Calculated properties

formula, symmetry, method, volume per atom [Å3/atom]
Bi1 Br1 Ca4 Te2, I4/mmm, SCAN+rVV10, 31.8